DFT results

Crystal  Space group  Method  Result
intermetallic La₂YNi₂  P4/mbm, No. 127  r²SCAN  La 5d orbital occupancy per atom 2.4; EF-referenced center of mass of the occupied La 5d partial DOS -1.81 eV; La 4f orbital occupancy per atom 0.2; EF-referenced center of mass of the occupied La 4f partial DOS -1.36 eV; Y 4d orbital occupancy per atom 2.0; EF-referenced center of mass of the occupied Y 4d partial DOS -1.38 eV
cesium europium sulfide CsEuS₂  R3̄m, No. 166  r2SCAN+rVV10  Cs 5p orbital occupancy per atom 5.9; EF-referenced center of mass of the occupied Cs 5p partial DOS -8.18 eV; Eu 5d orbital occupancy per atom 1.8; Eu 4f orbital occupancy per atom 6.4; EF-referenced center of mass of the occupied Eu 4f partial DOS -0.99 eV; S 3p orbital occupancy per atom 4.8
Zn₃V₄(PO₄)₆  P1̄, No. 2  r2SCAN+U  O 2p orbital occupancy per atom 5.1; mean energy of the filled oxygen 2p states measured from the valence band edge -4.44 eV
lithium niobium oxide LiNb₃O₈  C2/c, No. 15  r²SCAN  Nb 4d orbital occupancy per atom 2.5; mean energy of the filled niobium 4d states measured from the valence band edge -3.44 eV; O 2p orbital occupancy per atom 4.8; mean energy of the filled oxygen 2p states measured from the valence band edge -2.09 eV
Rb₂MnCl₂F₄  I4/mmm, No. 139  r2SCAN+U  F 2p orbital occupancy per atom 5.6; mean energy of the filled fluorine 2p states measured from the valence band edge -2.64 eV
Ca6As2N  P21/c  r2SCAN+rVV10  As 4s orbital occupancy per atom 1.8; EF-referenced center of mass of the occupied As 4s partial DOS -10.95 eV; As 4p orbital occupancy per atom 4.9; EF-referenced center of mass of the occupied As 4p partial DOS -2.91 eV; N 2p orbital occupancy per atom 4.9; EF-referenced center of mass of the occupied N 2p partial DOS -2.81 eV
palladium aluminum antimonide Pd₅AlSb  P4/mmm, No. 123  r²SCAN  Pd 4d orbital occupancy per atom 9.4; EF-referenced center of mass of the occupied Pd 4d partial DOS -2.98 eV; Al 3p orbital occupancy per atom 2.1; EF-referenced center of mass of the occupied Al 3p partial DOS -3.19 eV; Sb 5s orbital occupancy per atom 1.6; EF-referenced center of mass of the occupied Sb 5s partial DOS -9.94 eV
Ba₃Ge₂Si₂  C2/m, No. 12  r²SCAN  Si 3p orbital occupancy per atom 3.2; EF-referenced center of mass of the occupied Si 3p partial DOS -3.10 eV
lead gold fluoride PbAu₂F₈  I422, No. 97  r²SCAN  F 2p orbital occupancy per atom 5.5; mean energy of the filled fluorine 2p states measured from the valence band edge -3.06 eV
Na2NbO2(AsO4)  C2/c  r²SCAN  O 2p orbital occupancy per atom 5.0; mean energy of the filled oxygen 2p states measured from the valence band edge -1.95 eV
C30H24CoN4O8  P-1  r2SCAN+rVV10  C 2p orbital occupancy per atom 2.5; mean energy of the filled carbon 2p states measured from the valence band edge -5.81 eV; O 2p orbital occupancy per atom 4.8; mean energy of the filled oxygen 2p states measured from the valence band edge -4.60 eV
intermetallic Sr₂PtAuIn₄  Amm2, No. 38  r²SCAN  Pt 5d orbital occupancy per atom 9.1; EF-referenced center of mass of the occupied Pt 5d partial DOS -3.19 eV; Au 5d orbital occupancy per atom 9.6; EF-referenced center of mass of the occupied Au 5d partial DOS -5.07 eV; In 5s orbital occupancy per atom 1.3; EF-referenced center of mass of the occupied In 5s partial DOS -5.54 eV
copper nickel iodide CuNiI₄  C2, No. 5  r2SCAN+U+rVV10  Cu 3d orbital occupancy per atom 9.8; EF-referenced center of mass of the occupied Cu 3d partial DOS -2.60 eV; Ni 3d orbital occupancy per atom 8.4; EF-referenced center of mass of the occupied Ni 3d partial DOS -4.10 eV; I 5p orbital occupancy per atom 5.3; EF-referenced center of mass of the occupied I 5p partial DOS -2.04 eV
NaOsH₂Br₈  C2/m, No. 12  r2SCAN+rVV10  Os 5d orbital occupancy per atom 6.0; mean energy of the filled osmium 5d states measured from the valence band edge -3.61 eV; H 1s orbital occupancy per atom 0.6; mean energy of the filled hydrogen 1s states measured from the valence band edge -5.25 eV; Br 4p orbital occupancy per atom 5.3; mean energy of the filled bromine 4p states measured from the valence band edge -1.98 eV
Th6CoTl2  P-62m  r²SCAN  Tl 6s orbital occupancy per atom 1.3; EF-referenced center of mass of the occupied Tl 6s partial DOS -6.93 eV; Tl 6p orbital occupancy per atom 1.9; EF-referenced center of mass of the occupied Tl 6p partial DOS -1.78 eV
lithium magnesium rhodium oxide Li₃Mg₂RhO₆  C2/m, No. 12  r²SCAN  Rh 4d orbital occupancy per atom 6.7; mean energy of the filled rhodium 4d states measured from the valence band edge -4.32 eV; O 2p orbital occupancy per atom 5.2; mean energy of the filled oxygen 2p states measured from the valence band edge -2.89 eV